First-principles data

(SH + H)/Ge(100)-(2×1) (one pair per dimer, all SH on one side of the row), adsorbed product of the step S-H* + InMe3 → S-InMe2* + CH4, adsorption density 0.78 nm⁻²
functional: r2SCAN on r2SCAN+rVV10 geometries
remark: the product may have lower forms
vacuum level (VL) shift due to the adsorbate, referenced to the adsorbate-free surface: -0.31 eV

hydroxyl-covered monoclinic HfO2(001) with a bridging OH density of 7.6 × 10¹⁴ cm⁻², reacted HfCp(NMe2)3 (turned into C11H24HfN3 (with H from the slab, on Hf and O)), adsorption density 0.95 nm⁻²
functional: r2SCAN on r2SCAN+rVV10 geometries
remark: other products may be lower
vacuum level (VL) shift due to the adsorbate, referenced to the adsorbate-free surface: -1.05 eV

Al2O3 (amorphous, 7.2 surface F per nm²), intact adsorbed AsH3, adsorption density 0.90 nm⁻²
functional: r2SCAN on r2SCAN+rVV10 geometries
remark: one small patch, and a learned potential made the glass; the surface is metastable, as it has a lower form
vacuum level (VL) shift due to the adsorbate, referenced to the adsorbate-free surface: -0.83 eV

clean Si(111)-(2×2) adatom–rest-atom surface, reacted InMe3 (split into CH3In (on Si) and 2 × CH3 (on Si)), adsorption density 0.65 nm⁻²
functional: r2SCAN on r2SCAN+rVV10 geometries
remark: the real surface's full reconstruction is left out; other products may be lower
vacuum level (VL) shift due to the adsorbate, referenced to the adsorbate-free surface: -0.30 eV

hydroxyl-covered monoclinic ZrO2(-111) with a bridging OH density of 4.5 × 10¹⁴ cm⁻², adsorbed product of the step O-H* + (O)2Zr(C5H5)(NMe2)* → (O)3Zr(C5H5)* + HNMe2 (earlier: ZrCp(NMe2)3 binds at O-H and loses NMe2 as HNMe2, then the grafted group loses NMe2 as HNMe2 to another O-H), adsorption density 0.75 nm⁻²
functional: r2SCAN on r2SCAN+rVV10 geometries
remark: the product may have lower forms
vacuum level (VL) shift due to the adsorbate, referenced to the adsorbate-free surface: 0.00 eV

amorphous SiO2 surface with OH at an areal density of 4.1 nm⁻², intact adsorbed MgCp2, adsorption density 0.69 nm⁻²
functional: r2SCAN on r2SCAN+rVV10 geometries
remark: one small patch, and a learned potential made the glass; the surface is metastable, as it has a lower form; partly dissociated, with a bond stretched by over 18%
vacuum level (VL) shift due to the adsorbate, referenced to the adsorbate-free surface: 0.21 eV

clean rutile SnO2(110) surface, reacted HfCp(NMe2)3 (split into C9H17HfN2 (on O) and C2H6N (on Sn)), adsorption density 0.78 nm⁻²
functional: r2SCAN on r2SCAN+rVV10 geometries
remark: other products may be lower
vacuum level (VL) shift due to the adsorbate, referenced to the adsorbate-free surface: -1.63 eV

hydroxylated hexagonal La2O3(0001) with a surface OH concentration of 10.0 × 10¹⁴ cm⁻², reacted HBr (split into Br (on La) and H (on O)), adsorption density 0.83 nm⁻²
functional: r2SCAN on r2SCAN+rVV10 geometries
remark: one of several forms of this termination; the surface is metastable, as it has a lower form; other products may be lower
vacuum level (VL) shift due to the adsorbate, referenced to the adsorbate-free surface: 0.89 eV

clean wz-ZnO(10-10) surface, intact adsorbed EtOH, adsorption density 0.75 nm⁻²
functional: r2SCAN on r2SCAN+rVV10 geometries
vacuum level (VL) shift due to the adsorbate, referenced to the adsorbate-free surface: -0.53 eV

bare diamond(100), with symmetric dimers (2×1), intact adsorbed acetic acid, adsorption density 0.99 nm⁻²
functional: r2SCAN on r2SCAN+rVV10 geometries
remark: a lower magnetic state wasn't used; at best metastable, as a reacted form is lower
vacuum level (VL) shift due to the adsorbate, referenced to the adsorbate-free surface: 0.04 eV

AlN(0001), with three F for every four top Al atoms, intact adsorbed HNMe2, coverage 1.00 per nm²
functional: r2SCAN on r2SCAN+rVV10 geometries
remark: the slab has an unscreened polarization field; a bond of the surface opens
vacuum level (VL) shift due to the adsorbate, referenced to the adsorbate-free surface: 0.34 eV

hydroxylated (010) face of beta-Ga2O3 bearing 5.8 terminal and 5.8 bridging OH groups per square nanometer, adsorbed product of the step OH* + H2O2 → OOH* + H2O, adsorption density 0.73 nm⁻²
functional: r2SCAN on r2SCAN+rVV10 geometries
remark: the product may have lower forms
vacuum level (VL) shift due to the adsorbate, referenced to the adsorbate-free surface: 0.02 eV

dimer-reconstructed Si0.5Ge0.5(100) bearing OH on Si and H on Ge in all dimers, in an alternating left-right pattern along the row, reacted SF6 (split into F4S (with no bond to the surface) and 2 × F (on Si)), adsorption density 0.82 nm⁻²
functional: r2SCAN on r2SCAN+rVV10 geometries
remark: one random arrangement of the alloy; other products may be lower
vacuum level (VL) shift due to the adsorbate, referenced to the adsorbate-free surface: 0.54 eV

hydroxylated anatase TiO2(001) surface (4.7 terminal OH/nm²), intact adsorbed GaMe3, adsorption density 0.78 nm⁻²
functional: r2SCAN on r2SCAN+rVV10 geometries
remark: the real surface's full reconstruction is left out
vacuum level (VL) shift due to the adsorbate, referenced to the adsorbate-free surface: 0.04 eV

β-Si3N4(0001) slab with 6.0 F and 6.0 NH per nm² on its surface, intact adsorbed HfF4, adsorption density 0.67 nm⁻²
functional: r2SCAN on r2SCAN+rVV10 geometries
vacuum level (VL) shift due to the adsorbate, referenced to the adsorbate-free surface: 0.44 eV

pristine GaN (10-10) facet, intact adsorbed HCOOH, adsorption density 1.01 nm⁻²
functional: r2SCAN on r2SCAN+rVV10 geometries
remark: at best metastable, as a reacted form is lower
vacuum level (VL) shift due to the adsorbate, referenced to the adsorbate-free surface: 0.68 eV